[DFT-r2SCAN] NbCu3Po4 [P-43m], (211) surface (remark: may be polar): surface energy per unit area = 0.54 J/m^2
[r²SCAN+rVV10] NiIrGe2(110) [#14], spin-unpolarized: surface energy per unit area = 2.00 J/m^2